## gas-phase silylation Sc(Me-amd)3 + SiH4 → Sc(Me-amd)2(SiH3) + HMe-amd, HMe-amd: N,N'-dimethylacetamidine, Me-amd: N,N'-dimethylacetamidinate
ωB97X-D3(BJ) results
Sc–N interatomic distance for the bond that reacts in the first reactant: 2.18 Å
Mayer's bond order for the reacting scandium-nitrogen bond in the first-listed reactant: 0.99
Hirshfeld charge of Sc in the first reactant: 0.50 e
length of the reacting H–Si bond in the second reactant: 1.48 Å
second-reactant Mayer bond order for the H–Si bond that undergoes reaction: 0.96